Simulation summary

r2SCAN+rVV10 run on BaZrO3 in the hexagonal 4H structure, stress-free, space group P31c (remark: not checked against measurements; the 4H hexagonal cell's phonons weren't tested) finished: shortest lattice parameter = 6.027 Å, length of the intermediate cell axis = 6.027 Å, largest of the lattice constants a, b and c = 10.131 Å, V/f.u. = 79.67 Å³, largest atomic shift from an ideal position = 0.55 Å
r2SCAN+rVV10 run on α-PbO2-type TiO2 supercell (16 formula units) containing 1 Sn on the Ti sublattice, stress-free, space group C2 (remark: not checked against measurements; the α-PbO2-type cell's phonons weren't tested) finished: shortest lattice parameter = 4.548 Å, length of the intermediate cell axis = 4.904 Å, largest of the lattice constants a, b and c = 5.517 Å, V/f.u. = 30.77 Å³, largest atomic shift from an ideal position = 0.11 Å
r2SCAN+rVV10 run on anatase TiO2 supercell of 8 formula units with 2 Ga and 1 Mo substituting for Ti, lowest arrangement found, stress-free, space group Cm (remark: not checked against measurements) finished: shortest lattice parameter = 3.760 Å, length of the intermediate cell axis = 3.776 Å, largest of the lattice constants a, b and c = 9.649 Å, V/f.u. = 34.24 Å³, largest atomic shift from an ideal position = 0.09 Å
r2SCAN+rVV10 run on defect-pyrochlore SrZrO3, stress-free, space group I4122 (remark: not checked against measurements; the defect-pyrochlore cell's phonons weren't tested) finished: shortest lattice parameter = 10.344 Å, length of the intermediate cell axis = 10.344 Å, largest of the lattice constants a, b and c = 10.849 Å, V/f.u. = 72.56 Å³, largest atomic shift from an ideal position = 0.81 Å
r2SCAN+rVV10 run on brookite TiO2 with 4 Al for Ti and 4 Sb for Ti in 8 formula units, lowest arrangement found, stress-free, space group Pca21 (remark: not checked against measurements; the brookite cell's phonons weren't tested) finished: shortest lattice parameter = 5.138 Å, length of the intermediate cell axis = 5.426 Å, largest of the lattice constants a, b and c = 9.081 Å, V/f.u. = 31.65 Å³, largest atomic shift from an ideal position = 0.12 Å
r2SCAN+rVV10 run on brookite-phase TiO2 with 1 calcium substituted for titanium and 1 oxygen vacancy for every 16 formula units, lowest arrangement found, stress-free, space group P1 (remark: not checked against measurements; the brookite cell's phonons weren't tested) finished: shortest lattice parameter = 5.183 Å, length of the intermediate cell axis = 5.485 Å, largest of the lattice constants a, b and c = 9.280 Å, V/f.u. = 32.97 Å³, largest atomic shift from an ideal position = 0.68 Å
r2SCAN+rVV10 run on LaInO3 in its ilmenite form, stress-free, space group R-3 (remark: not checked against measurements; the ilmenite-type cell's phonons weren't tested) finished: shortest lattice parameter = 5.810 Å, length of the intermediate cell axis = 5.810 Å, largest of the lattice constants a, b and c = 15.290 Å, V/f.u. = 74.49 Å³, largest atomic shift from an ideal position = 0.12 Å
r2SCAN+rVV10 run on defect pyrochlore phase of RbTaO3, stress-free, space group Fd-3m (remark: not checked against measurements; the defect-pyrochlore cell's phonons weren't tested) finished: shortest lattice parameter = 10.666 Å, length of the intermediate cell axis = 10.666 Å, largest of the lattice constants a, b and c = 10.666 Å, V/f.u. = 75.85 Å³, largest atomic shift from an ideal position = 0.05 Å